First-principles data

Compound	System	Method	Remark	Result
amorphous InGaZnO4 with 6.9 OH per nm²	reaction O-H* + O-Ti(OiPr)3* → (O)2Ti(OiPr)2* + iPrOH (later ligand exchange; following O-H* + Ti(OiPr)4 → O-Ti(OiPr)3* + iPrOH; the grafted Ti is bonded to one O and one OH of the surface), 1.16 nm² cell	rev-vdW-DF2//r2SCAN+rVV10	r2SCAN+rVV10 missed its lab check on barriers; a higher saddle may lie on the way; one patch of a glass that a learned potential made	E_act 0.61 eV; activation energy of the reverse reaction starting from the adsorbed products 0.53 eV; overall activation energy, largest rise from any state to a later one, with desorption included 0.87 eV
Si(111):H (1 H per top Si)	etch step (*Si)3Si(NH2) + H2O(g) → (*Si)2Si(NH2)(OH) + *SiH (H2O breaking the Si-Si back bond), simulation box with 1.15 nm² in-plane area	RPBE//r2SCAN+rVV10	r2SCAN+rVV10 missed its lab check on barriers	E_act (adsorbed reactants → TS) 2.24 eV; transition state energy ETS referenced to the free reactants 2.16 eV; Ea (reverse) 1.55 eV
methylated amorphous SiO2 (a model of SiOCH), with 2.8 Si-CH3 and 1.4 OH per nm², carrying the product of O-H* + Ru(EtCp)(dmpd) → O-Ru(EtCp)* + Hdmpd	reaction Ru(EtCp)* + H2 → RuH(EtCp)* + H* (with that H on an atom that held the fragment), 1.45 nm² of surface per supercell	ωB97M-V//r2SCAN+rVV10	not checked against measurements; one patch of a glass that a learned potential made; the precursor's own reaction is doubtful; the slab may have a lower form	surface reaction barrier starting from the adsorbed state 0.99 eV; ΔETS (vs. separated reactants) 0.52 eV; reaction energy with the products still adsorbed, referenced to the separated reactants 0.32 eV
clean Si(001)-(2×1) with one As atom in the nearest equivalent top-layer site not bonded to the reaction site	reaction Si2H6(g) → Si2H5* + H* (dissociative adsorption) at the two atoms of one dimer (bare Si and bare Si), slab model with a 2.36 nm² lateral cell	HSE06-D3(BJ)//r2SCAN+rVV10	r2SCAN+rVV10 missed its lab check on barriers	barrier height referenced to the adsorbed state 0.20 eV; relative energy of the transition state (zero = separated reactants) -0.58 eV; energy barrier of the reverse step 2.20 eV; overall reaction barrier, maximum energy rise from any state to a subsequent state 0.20 eV